Computed values

## K2CdSiS4 (I-42m, tetragonal)
BEEF-vdW results
E_form: -1.05 eV per atom

## SnGe3Te4 (Pm-3m, cubic)
DFT-PBEsol results
E_form: -0.12 eV per atom

## HfSH2 (Pmn2_1, orthorhombic)
MACE-MPA-0 (machine-learned potential) results
E_form: -0.92 eV per atom

## MgSc2CSb (P4/mmm, tetragonal)
SCAN results
remark: doubtful: it includes the strain energy of another functional's geometry
E_form: -0.73 eV per atom

## Ga4AlP4As (I-4m2, tetragonal)
DFT (r2SCAN) results
E_form: -0.55 eV per atom

## Cu3As2O8 (P-1, triclinic)
DFT-PBEsol results
remark: not the ground state
E_form: -0.91 eV per atom
experimental value: Cu3As2O8 (P21/c): formation enthalpy -1522.6 kJ/mol, or -1.2139 eV/atom (298 K)

## lead hafnate (R3m, rhombohedral)
LAK results
E_form: -2.96 eV per atom

## TaNbTiSi6 (P2, monoclinic)
AM05 results
E_form: -0.70 eV per atom